Simulation summary

[r2SCAN ΔSCF on r2SCAN+rVV10 geometries] clean (100) surface of silicon with p(2×2) ordering of buckled dimers, surface Si atom (bonded to 3 Si, and to O of the adsorbate; 0.3 Å below the adsorbate-free surface's top heavy atom) beside reacted HCOOH (split into CHO2 (on Si) and H (on Si)), adsorbate coverage of 0.85 per nm² (remark: other products may be lower): Si 2p3/2 core-level binding energy (CLBE, from the surface's pre-adsorption vacuum level, aligned to one measured peak) = 105.17 eV, Si 2p3/2 CLS relative to the substrate component = 0.93 eV, initial-state component of the Si 2p3/2 binding energy shift with respect to the substrate line = 0.61 eV, Si 2p3/2 core-level shift from the substrate line (final-state part only) = 0.32 eV
[HSE06 ΔSCF on r2SCAN+rVV10 geometries] dried amorphous SiO₂ surface with strained, exposed Si and a free OH density of 1.4 nm⁻², surface Si atom (bonded to 3 O, and to C of the adsorbate; 1.4 Å below the adsorbate-free surface's top heavy atom) beside reacted HfCp2Me2 (split into C11H13Hf (on O) and CH3 (on Si)), adsorbate coverage of 0.69 per nm² (remark: its lab check passed, but had no case like this; one small patch, and a learned potential made the glass; the surface is metastable, as it has a lower form; other products may be lower): Si 2p3/2 core-level binding energy (CLBE, from the surface's pre-adsorption vacuum level, aligned to one measured peak) = 108.48 eV, Si 2p3/2 CLS relative to the substrate component = -0.37 eV